Computed values

Q: What does rev-vdW-DF2 give for the reaction Mo(NH)I* → Mo(NH)* + I* on Mo/N-terminated β-Mo2N(001) (remark: the program warned about an electronic state)?
A: The length of the breaking Mo-I bond in the transition state is 3.59 angstrom, the imaginary frequency of the transition state (magnitude, rigid slab) is 36 cm⁻¹, the Bader charge on the adsorbate in the transition state (net) is -0.73 e and the change in forward activation energy on including zero-point energy is -0.02 eV.

Q: What does DFT (PBEsol) give for In/Ta-substituted SrTiO3 in the perovskite structure (1 Ti-site In and 1 Ti-site Ta per 4 f.u.) (lowest arrangement found, stress-free, space group P1, pseudocubic axes a ≤ b ≤ c) (remark: the same calculation in PBEsol on the r2SCAN+rVV10 structure missed its lab check)?
A: The a-axis high-frequency permittivity ε_∞ is 5.10, the ion-clamped dielectric constant along b is 5.12 and the ε_∞ along c is 5.17.

Task: estimate the optB88-vdW//rev-vdW-DF2 result for the TaN(10-11) surface reaction Ta(NH3)Br3* → Ta(NH3)Br2* + Br* (ε phase, N-terminated slab) (remark: this method puts whole depositions too far uphill).
Answer: energy change of the surface reaction, each species adsorbed on its own -0.48 eV

Q: What does ωB97X-D3(BJ) give for the ligand-exchange pathway from CuI + BH3 to CuH + BH2I in the gas phase?
A: The length of the newly formed Cu–H bond in the first product is 1.49 angstrom, the Mayer bond order (MBO) of the newly formed Cu–H bond in the first product is 1.02, the charge on Cu in the first product from Hirshfeld population analysis is 0.20 e, the interatomic distance R(B-I) of the newly created bond in the second product is 2.10 angstrom, the B–I Mayer bond order in the second product (new bond) is 1.36 and the B Hirshfeld charge (product 2) is 0.12 e.

Q: What does r²SCAN+rVV10 give for a surface O atom (bonded to H and 2 Al, and to Hf of the adsorbate; donating 2 H bonds to O; 0.1 Å above the adsorbate-free surface's top heavy atom; one of 2 alike) beside the adsorbed product of the step O-H* + Hf(NEt2)4 → O-Hf(NEt2)3* + HNEt2 on hydroxylated α-Al2O3(0001) surface with 15.3 bridging OH groups per nm² (coverage 0.73 per nm²) (remark: the product may have lower forms)?
A: The length of the O–H bond is 0.98 angstrom, the distance from O to its nearest bonded Al neighbour is 1.84 angstrom, the length of the longest oxygen–aluminum bond is 2.07 angstrom, the interatomic distance of the O-Hf bond (substrate to adsorbate) is 2.36 angstrom and the H···O length of the shortest donated hydrogen bond is 1.99 angstrom.

Task: estimate the RPBE on rescaled rev-vdW-DF2 geometries result for Mo in place of one Si atom 1.9 Å below the Si-terminated PtSi(011) surface (axes b < a < c) (remark: the same calculation in rev-vdW-DF2 missed its lab check on pure metals).
Answer: Mo-for-Si substitution energy vs. solid molybdenum and silicon 2.43 eV and segregation energy E_seg with respect to the same type of site at a depth of 5.1 Å (negative if this site is favoured) -0.61 eV

Q: What does ωB97M-V//ωB97X-D3(BJ) give for the gas-phase dissociative ionization e⁻ + Ir(dmae)2 → Ir(dmae) + dmae⁺ (rearranged) + 2 e⁻ (dmae: 2-dimethylaminoethoxo) (remark: not checked against measurements)?
A: The thermochemical onset at 0 K is 10.66 eV.

Task: estimate the ωB97M-V//ωB97X-D3(BJ) result for the gas-phase ion-pair formation e⁻ + B(OiPr)3 → B(OiPr)2⁺ + OiPr⁻ + e⁻ (remark: not checked against measurements).
Answer: thermochemical onset at 0 K 9.54 eV

Task: estimate the ωB97X-D3(BJ) result for gaseous Al(SiH3)2⁺ (singlet, cation of: bis(silyl)aluminium).
Answer: distance between the central Al atom and a coordinating Si atom 2.446 angstrom and θ(Si–Al–Si) 180 deg

Q: What does ωB97M-V//ωB97X-D3(BJ) give for RhH(acac)(OH) formation from Rh(acac) and H2O via gas-phase oxidative addition (acac: acetylacetonate)?
A: The Eckart tunnelling correction κ at 100 °C for the highest transition state in the singlet channel is 2, the Eckart tunnelling correction κ at 200 °C for the highest transition state in the singlet channel is 1.5, the Eckart tunnelling correction κ at 300 °C for the highest transition state in the singlet channel is 1.3 and the Eckart tunnelling correction κ at 400 °C for the highest transition state in the singlet channel is 1.2.

Q: What does r²SCAN-D4//ωB97X-D3(BJ) give for gaseous Ge(NH2)2 (name: diamidogermanium) (remark: not checked against measurements)?
A: The vertical ionization potential is 8.90 eV and the adiabatic ionisation potential (AIP) is 8.49 eV.

Task: estimate the CCSD(T)//ωB97X-D3(BJ) result for the gas-phase reaction HCl + Si(O)(OSiH3)2 → SiCl(OH)(OSiH3)2 (second reactant: a molecular model of a silanone, which is an Si=O; surface modeled: silica) (remark: not checked against measurements).
Answer: H(products) − H(reactants) at 298 K -281.3 kJ/mol

Q: What does PBE0-D3(BJ)//ωB97X-D3(BJ) give for gaseous RhCl2(OH) (name: dichloro(hydroxo)rhodium) (remark: not checked against measurements; a ground state's spin is unsure)?
A: The vertical ionization potential is 9.72 eV, the adiabatic ionisation potential (AIP) is 9.67 eV, the vertical first electron affinity is 2.45 eV and the adiabatic electron affinity (AEA) is 3.51 eV.

Task: estimate the HSE06 on r²SCAN geometries result for an In atom (bonded to 5 O; 2.72 Å from the defect) at interstitial H (charge +1; as a hydroxyl; nearest metals Zn at 2.3 Å, In at 2.5 Å, Zn at 2.6 Å, In at 2.7 Å and Zn at 3.2 Å) in amorphous In-Ga-Zn-O (In:Ga:Zn = 1:1:2) (remark: such values missed their lab check, which had only other elements; a learned potential made the glass).
Answer: ¹¹⁵In NMR quadrupolar coupling parameter C_Q 206 MHz

Q: What does ωB97X-D3(BJ) give for gaseous BMeEt⁺ (singlet, cation of: ethyl(methyl)boron)?
A: The distance between the central B atom and a coordinating C atom is 1.482 angstrom and the θ(C–B–C) is 179 deg.

Task: estimate the r²SCAN+rVV10 result for polar o-phase (Pca21) ZrO2(001) with NiAl(110) top and bottom contacts shorted together (8 cation planes thick, CsCl-type NiAl strained to fit the film, abrupt single-domain model, polarization counted from cubic fluorite, at the interface that the polarization points toward) (remark: not checked against measurements; the electrode is strained by up to 7.8%; an electrode reconstructed; the film reconstructed here).
Answer: areal density of contacts between zirconium in the film and nickel in the electrode 12.5 per nm², length of the shortest contact between zirconium in the film and nickel in the electrode 2.60 angstrom, mean interfacial bond length between film Zr and electrode Ni 3.05 angstrom, areal density of contacts between zirconium in the film and aluminum in the electrode 17.5 per nm², length of the shortest contact between zirconium in the film and aluminum in the electrode 2.77 angstrom and mean interfacial bond length between film Zr and electrode Al 3.10 angstrom

Task: estimate the DFT (PBEsol) result for HfO2 (Pca2₁) ((101) film at 0% biaxial strain, single domain, axis 1 the long one and 3 along the polarization as counted from fluorite) (remark: not checked against measurements).
Answer: piezoelectric strain coefficient d33,f of a clamped thin film, normal to the film plane -3.40 pm/V

Q: What does HISS give for one extra H2O molecule (intact or dissociated into two OH groups) in a-InGaZnO4 (cooling rate 3 K/ps) (at a site beside a void where it rests at charge 0 as two hydroxyls, with O bonded to Ga at 1.90 Å, In at 2.29 Å, and O bonded to Ga at 1.99 Å, Ga at 2.05 Å, Zn at 2.21 Å, Fermi level at the conduction band minimum, against water vapour) (remark: a learned potential made the glass; not checked against measurements, and a related check on crystals missed; without dispersion; one site in one model)?
A: The E_f (q = 0) is -0.74 eV.

Q: What does B2GP-PLYP-D3(BJ)//ωB97X-D3(BJ) give for the gas-phase dissociative electron attachment e⁻ + Mo(OMe)4 → Mo(OMe)3⁻ + OCH3 (remark: not checked against measurements; a ground state's spin is unsure)?
A: The thermochemical onset at 0 K is 2.93 eV.

Task: estimate the scalar-relativistic Hartree-Fock result for the Xe + Au system (two neutral atoms in free space) (lowest electronic state found, head-on collision, by centre-of-mass energy) (remark: not checked against measurements).
Answer: distance of closest approach at 1000 eV 0.781 angstrom and distance of closest approach at 3000 eV 0.573 angstrom

Q: What does r²SCAN+rVV10 give for a surface O atom (bonded to H and 5 Mg; donating an H bond to S; 0.1 Å above the adsorbate-free surface's top heavy atom) beside reacted H2S (split into SH (on Mg) and H (on O)) on clean MgO(100) slab (coverage 0.71 per nm²) (remark: other products may be lower)?
A: The length of the O–H bond is 1.03 angstrom, the distance from O to its nearest bonded Mg neighbour is 2.09 angstrom, the length of the longest oxygen–magnesium bond is 2.35 angstrom and the H···S distance of the donated hydrogen bond is 1.97 angstrom.

Q: What does rev-vdW-DF2 give for H2* + Cl* → HCl* + H* on the mixed aluminum–rhodium-terminated (110) surface of RhAl (remark: this method missed its lab check)?
A: The activation barrier from reactants adsorbed at infinite separation is 1.32 eV.

Q: What does LC-ωPBE-D3(BJ)/SMD//B3LYP-D4 give for the reaction of HF with Si(OH)3(SiH2OH) in water to give SiH3(OH) and SiF(OH)3 (undissociated molecules at 1 mol/L in pure water, no explicit solvent) (remark: checked against only a few measurements; the continuum hydrates HF too weakly)?
A: The ΔG of reaction (25 °C) is -157.8 kJ/mol.

Q: What does harmonic transition-state theory on r²SCAN+rVV10//rev-vdW-DF2 give for hydrogen transfer from adsorbed SiHN(CH3)2 to the Si-terminated (10-11) surface of hexagonal MoSi2 to form adsorbed SiN(CH3)2 (remark: the same calculation in rev-vdW-DF2 missed its lab check on barriers)?
A: The log10 of the forward rate constant in s⁻¹ at 200 °C is 3.7, the log10 of the forward rate constant in s⁻¹ at 300 °C is 5.5, the log10 of the forward rate constant in s⁻¹ at 400 °C is 6.7 and the log10 of the reverse rate constant in s⁻¹ at 300 °C, per site at unit coverages is 0.8.

Q: What does harmonic transition-state theory on r²SCAN+rVV10//rev-vdW-DF2 give for the reaction BN* → B* + N* on Al-terminated Al3Ta(110) (remark: the same calculation in rev-vdW-DF2 missed its lab check on barriers)?
A: The log10 of the forward rate constant in s⁻¹ at 200 °C is -8.8, the log10 of the forward rate constant in s⁻¹ at 300 °C is -5.0, the log10 of the forward rate constant in s⁻¹ at 400 °C is -2.3 and the log10 of the reverse rate constant in s⁻¹ at 300 °C, per site at unit coverages is 8.8.

Task: estimate the r²SCAN+rVV10 result for tetragonal (P4mm) BaTiO3(001) sandwiched between RuO2-terminated SrRuO3(001) electrodes under short-circuit conditions (17 cation planes thick, ending in BaO, cubic perovskite SrRuO3 strained to fit the film, abrupt single-domain model, with Pb in place of all the outermost cations at its top interface, polarized away from the top interface, planes counted from the interface that the polarization points away from) (remark: not checked against measurements).
Answer: cation ⟨q_Bader⟩ in cation layer 7 1.56 e, cation ⟨q_Bader⟩ in cation layer 8 2.30 e, cation ⟨q_Bader⟩ in cation layer 9 1.56 e, cation ⟨q_Bader⟩ in cation layer 10 2.30 e, cation ⟨q_Bader⟩ in cation layer 11 1.56 e and cation ⟨q_Bader⟩ in cation layer 12 2.30 e

Task: estimate the r²SCAN + transition-state theory with r²SCAN vibrations result for Al2Ca (Fd-3m, cubic) (stoichiometric crystal) (remark: this method missed its lab check on diffusion in compounds; a lower path may exist).
Answer: activation energy for net-transport (not tracer) diffusion of Al at 300 °C 2.21 eV, lg D of Al at 100 °C, mass-transport diffusivity rather than tracer diffusivity, D in cm² s⁻¹ -30.5, lg D of Al at 300 °C, mass-transport diffusivity rather than tracer diffusivity, D in cm² s⁻¹ -20.1, lg D of Al at 400 °C, mass-transport diffusivity rather than tracer diffusivity, D in cm² s⁻¹ -17.2, Arrhenius prefactor of the net-transport (non-tracer) diffusivity of Al 0.2 cm²/s and ΔV* for Al diffusion (net transport, not tracer) 0.81 atomic volumes

Task: estimate the DFT (PBEsol) result for yttrium-doped Al0.67Sc0.33N, hexagonal BN-like polymorph with planarity enforced, 4.17% cation-site doping (stress-free, one quasi-random Al30Sc16Y2N48 cell) (remark: not checked against measurements).
Answer: energy relative to the wurtzite phase 51.8 meV per formula unit

Q: What does r²SCAN+rVV10 give for the reaction O-[C5H13O2Si]* + RuCp2 → O-Ru(C5H5)* + [C5H13O2Si]C5H5 (RuCp2 = bis(cyclopentadienyl)ruthenium) at a full inhibitor layer of trimethoxy(propyl)silane (bound by Si(nPr)(OMe)3 + H* → SiC5H13O2* + CH4O; 2.8 per nm²) on amorphous SiO2 with 4.1 OH per 100 Å² of surface (1.45 nm² cell) (remark: not checked against measurements; from a constrained structure, not a true saddle; one patch of a glass that a learned potential made; the slab has a lower form)?
A: The E_TS relative to the separated reactants is 4.79 eV and the activation energy from the adsorbed state is 5.30 eV.

Q: What does r²SCAN + a Boltzmann size-effect model give for beta-tungsten monoboride (Cmcm, orthorhombic) ((101) top surface, current in that plane and perpendicular to [10-1], single crystal with fully diffuse surfaces) (remark: not checked against measurements; its bulk resistivity comes from a calculation that missed its lab check)?
A: The square-wire resistivity at 295 K and 5 nm linewidth is 28.0 uOhm cm, the square-wire resistivity at 295 K and 10 nm linewidth is 19.8 uOhm cm and the square-wire resistivity at 295 K and 20 nm linewidth is 15.8 uOhm cm.

Q: What does DFT (r2SCAN) give for vacancy-mediated migration of Al in niobium(IV) carbide (NbC) (Fm-3m, cubic) (on Nb's site, paired with a vacancy of Nb)?
A: The Bader charge of Al in the lowest-energy configuration is 2.47 e, the local magnetic moment on Al in the most stable configuration is 0.0 Bohr magnetons, the relaxation volume Ω_rel of the lowest-energy state is -5.8 Å³ and the d_min(Al-C) in the lowest-energy configuration is 2.13 angstrom.

Task: estimate the hybrid DFT (HSE06) result for delta-tungsten monocarbide (r2SCAN structure).
Answer: ballistic conductance per unit area across the (0001) plane 0.178 ×10¹⁵ S/m², ballistic conductance per unit area across the (10-10) plane 0.180 ×10¹⁵ S/m², ballistic conductance per unit area across the (11-20) plane 0.180 ×10¹⁵ S/m² and ballistic conductance per unit area across the (10-11) plane 0.191 ×10¹⁵ S/m²